At the r2SCAN level, Al2In2AsSb3 (space group Amm2) shows an isotropic shear modulus μ (Hill approximation) of 28.49 GPa, an E_VRH of 72.38 GPa, a maximum zone-centre phonon frequency ω_max of the modelled cell of 321.8 cm-1, a Voigt-Reuss-Hill Poisson ratio ν_VRH of 0.270, a H_V (empirical estimate) of 4.301 GPa and a speed of sound (longitudinal, polycrystalline) of 4.282 km s⁻¹.
At the SevenNet-0 (machine-learned potential) level, monoclinic indium gallium antimonide InGa2Sb3 (space group Cm) shows an isotropic shear modulus μ (Hill approximation) of 13.80 GPa, an E_VRH of 36.93 GPa, a Voigt-Reuss-Hill Poisson ratio ν_VRH of 0.338, a H_V (empirical estimate) of 2.083 GPa, a speed of sound (longitudinal, polycrystalline) of 3.255 km s⁻¹ and a transverse acoustic velocity v_T in polycrystalline form of 1.609 km s⁻¹.
At the PET-OMAD-S (machine-learned potential) level, monoclinic platinum palladium silicide PtPdSi2 (space group P21/m) shows an isotropic shear modulus μ (Hill approximation) of 63.15 GPa and an E_VRH of 168.7 GPa.
According to PBE, zinc-blende ZnO has an isotropic shear modulus μ (Hill approximation) of 40.97 GPa, an E_VRH of 111.2 GPa, a c11 of 156.4 GPa, a c12 of 115.4 GPa, a c44 of 64.93 GPa and a Voigt-Reuss-Hill Poisson ratio ν_VRH of 0.356. In the lab, ZnO (P63mc) shows a Young's modulus of 127 GPa. In the lab, ZnO (wurtzite, P63mc) shows a shear modulus of 45.55 GPa (single crystal, 293 K, Hill average from single-crystal constants, ultrasonic pulse). In the lab, ZnO (zincite, P63mc) shows a Poisson's ratio of 0.357 (polycrystal, 298 K, 99% dense, ultrasonic interferometry).
At the MACE-MPA-0 (machine-learned potential) level, orthorhombic hafnium zirconium oxide HfZr3O8 (space group C222) shows an isotropic shear modulus μ (Hill approximation) of 35.01 GPa, an E_VRH of 97.72 GPa and a maximum zone-centre phonon frequency ω_max of the modelled cell of 688.1 cm-1.
According to PBEsol, monoclinic magnesium cadmium zinc oxide MgCdZnO3 (space group Cm) has an isotropic shear modulus μ (Hill approximation) of 30.66 GPa, an E_VRH of 84.69 GPa and a Voigt-Reuss-Hill Poisson ratio ν_VRH of 0.381.
According to MACE-MPA-0 (machine-learned potential), monoclinic intermetallic LiAg2 (space group P2/m) has an isotropic shear modulus μ (Hill approximation) of 16.25 GPa and an E_VRH of 43.86 GPa.
According to SevenNet-l3i5+D3(BJ) (machine-learned potential), monoclinic indium scandium telluride InScTe3 (space group Cm) has an isotropic shear modulus μ (Hill approximation) of 9.10 GPa and an E_VRH of 25.08 GPa.